Computed values

At the r2SCAN level, a neutral Va(P) center in ordered AlP0.5As0.5 (space group Pca2_1) (cell size N_atoms = 32) shows a cell spin magnetic moment of 1 μB and a max. atomic spin moment ms of 0.128 μB.

At the SevenNet-l3i5 (machine-learned potential) level, the (11-20) surface of BaRhO6I (space group P312) (10.5 Å film) shows a surface energy σ of 0.5 J/m².

At the PBEsol level, Ta4Al3 (space group P6/mmm) shows a DOS near EF (about ±0.4 eV) of 0.750 states/eV per atom.

According to r2SCAN, LiYS2 (space group I4_1/amd) has a shear modulus (VRH average) of 39.29 GPa, a Young's modulus E in the Hill approximation of 96.09 GPa, an elastic stiffness c11 of 158.3 GPa, an elastic stiffness c12 of 34.41 GPa, an elastic stiffness c13 of 26.61 GPa and an elastic stiffness c33 of 69.57 GPa.

At the r2SCANh level, Sn6GeO8 (space group P63mc) shows a computed largest eigenvalue gap in the neighborhood of the Fermi level of 2.679 eV and a computed ε(lowest unoccupied) − ε(highest occupied) of 2.679 eV.

According to LDA, the (100) surface of BaCaZnBi2 (space group Cmc21) (9.5 Å film) has a computed minimum direct band gap of 0.510 eV.

At the vdW-DF-cx level, a neutral Va(Hf) center in ordered Hf0.5Ti0.5Zn (space group Fm-3m) (cell size N_atoms = 32) shows a DOS near EF (about ±0.4 eV) of 0.811 states/eV per atom.

At the HSE06 level, a S(Te) center (next to 4 Hg) in CdHgSeTe (space group P-4m2) (sublattice concentration 1/8) shows a computed largest eigenvalue gap in the neighborhood of the Fermi level of 0.508 eV and a computed ε(lowest unoccupied) − ε(highest occupied) of 0.508 eV.

At the PET-MAD-S 1.6 (machine-learned potential) level, SrCaScAg4Ge3 (space group I2_12_12_1) shows an enthalpy of formation of -0.4 eV/atom.

According to r2SCAN+rVV10, the (110) surface of Nb2RhCo (space group P4/mmm) (4.0 Å film) has a surface energy σ of 2.8 J/m².

According to MACE-MPA-0 (machine-learned potential), BaCaPdO3 (space group C2/c) has a mean atomic volume of 16 Å³/atom.

According to PBEsol, ordered Ba0.5Sr1.5Cu (space group C2/m) has a DOS near EF (about ±0.4 eV) of 0.886 states/eV per atom.

At the r2SCAN level, Fe6Ga2Al (space group C2/m) shows an enthalpy of formation of -0.1 eV/atom.

According to r2SCAN, MnPt7 (space group I4/mmm) has a length of lattice vector a of 5.558 angstrom and a lattice parameter c of 7.851 angstrom.

According to HSE06, the CaPdPtGe2(100) surface (space group I-4m2) (slab thickness = 6.4 Å) has a work function φ of 3.9 eV.

At the PBEsol+D3 level, the (0001) surface of Cs3Bi2Cl9 (space group P321) (9.4 Å film) shows an EA of 3.2 eV.

According to LDA, the Ti2MoC3(001) surface (space group Pnma) (slab thickness = 13.7 Å) (remark: doubtful: it includes the strain energy of another functional's geometry) has a surface energy σ of 3.7 J/m².

According to r2SCAN, Pb substituting for In (next to 2 P and 2 Sb) in In2Ga8P5Sb5 (space group Cm) (1 in 4) has a length of lattice vector a of 34.27 angstrom, a cell length b of 4.178 angstrom, a lattice parameter c of 7.213 angstrom, an average of the 4 shortest interatomic distances from the doping site of 2.813 angstrom and a relative change in volume per atom of 0.903 %.

At the PBEsol+DMFT level, Zr2Ta2MoC5 (space group Cm) shows a maximum PM-phase persistent d-shell moment of 0.095 μB and a highest instantaneous on-site magnetic moment of the d electrons of 1.744 μB.

According to r2SCAN, Cr substituting for Mo (site 1 of 3) in TaW3Mo3N7 (space group Cm) (1 in 9) has a DOS near EF (about ±0.4 eV) of 0.442 states/eV per atom, a spin polarisation in the vicinity of the Fermi level of 3.62 %, a cell spin magnetic moment of 3.13 μB and a max. atomic spin moment ms of 2.641 μB.

According to HSE06, a Li(Al) center in PdAl2 (space group Fm-3m) (sublattice concentration 1/32) (remark: doubtful) has a DOS near EF (about ±0.4 eV) of 0.297 states/eV per atom.

According to rVV10, a neutral Se vacancy (site 3 of 4) in MoVS2Se2 (space group Pm) (24-atom cell) has a DOS near EF (about ±0.4 eV) of 0.266 states/eV per atom, a cell spin magnetic moment of 0.000 μB and a max. atomic spin moment ms of 0.000 μB.

At the rev-vdW-DF2 level, Al3GaTeSe3 (space group Cm) shows a direction-averaged hole mass mh (harmonic mean) of 0.305 m₀.

At the HSE06 level, the (100) surface of Lu2Cu2In (space group P4/mbm) (10.9 Å film) shows a work function φ of 3.3 eV.

At the HSE06 level, a Na(Zr) center (8-fold site) in Zr5CuSb3 (space group P6_3/mcm) (sublattice concentration 1/20) shows a DOS near EF (about ±0.4 eV) of 0.431 states/eV per atom.

According to PBEsol, CaMg6In4 (space group P-6m2) has a length of lattice vector a of 8.282 angstrom and a lattice parameter c of 4.553 angstrom.

At the PBEsol level, a neutral Cu(Au) center (12-fold site) in Au8CuSn2 (space group Immm) (33-atom supercell, elemental reference states) shows a formation energy of -0.1 eV.

According to r2SCAN, a Cu(Au) center in AuGeAs2 (space group I-42d) (sublattice concentration 1/8) has a substitution energy E_sub of -0.2 eV.

According to PET-MAD-S 1.6 (machine-learned potential), Ag2Ga2Te3Se (space group Fmm2) has a shear modulus (VRH average) of 17.05 GPa, a Young's modulus E in the Hill approximation of 45.68 GPa, an ω_max(Γ) of the simulation cell of 226.9 1/cm, an energy relative to the composition-weighted average of AgGaTe2 and AgGaSe2 in their P-4m2 forms of 7.915 meV per atom, a Hill-averaged Poisson ratio of 0.340 and an isotropic aggregate VP of 3.478 km s⁻¹.

According to PBEsol, a neutral B(i) center in NbMo15 (space group Pm-3m) (cell size N_atoms = 32) has a DOS near EF (about ±0.4 eV) of 0.637 states/eV per atom.

According to r2SCAN, Ag5In (space group R32) has a DOS near EF (about ±0.4 eV) of 0.271 states/eV per atom.

According to PBEsol, Mn3Cr5Fe3Si5 (space group R3m) (remark: doubtful) has a DOS near EF (about ±0.4 eV) of 0.893 states/eV per atom, a spin polarisation in the vicinity of the Fermi level of 43.27 % and a max. atomic spin moment ms of 2.063 μB.